DFT results

CF2 on am-SiO2 with a surface OH concentration of 4.1×10¹⁴ cm⁻², coverage 0.69 per nm², intact by RPA+rSE@PBEsol//r²SCAN+rVV10 (remark: not checked against measurements; one small patch, and a learned potential made the glass; the surface is metastable, as it has a lower form; at best metastable, as a reacted form is lower in r2SCAN+rVV10) -> adsorption energy (negative if bound) -0.46 eV
BuPO3H2 adsorbed on Si(100)-(2×1), with one Cl on each dimer atom, coverage 0.42 per nm², intact by r²SCAN+rVV10 (remark: not checked against measurements; at best metastable, as a reacted form is lower in r2SCAN+rVV10; a bond of the surface opens) -> adsorption energy (negative if bound) -0.83 eV
AsH3/m-HfO2(-111) adsorption system, fluorinated surface with 18.3 fluorine atoms/nm², coverage 0.76 per nm², intact by HSE06-D3//r²SCAN+rVV10 (remark: not checked against measurements; the surface is metastable, as it has a lower form; a bond of the surface opens) -> adsorption energy (negative if bound) -0.68 eV
platinum acetylacetonate Pt(acac)2 on hydroxylated α-Al2O3(0001) with 15.3 bridging OH per nm², coverage 0.73 per nm², intact by rev-vdW-DF2//r²SCAN+rVV10 (remark: not checked against measurements) -> adsorption energy (negative if bound) -1.40 eV